DFT results

Task: estimate the revTPSS result for TiAlIr2Co8 in P-4m2 (remark: doubtful: it includes the strain energy of another functional's geometry).
Answer: TiIrCo4–AlIrCo4 mixing energy (F-43m endmembers as reference) 1.120 meV per atom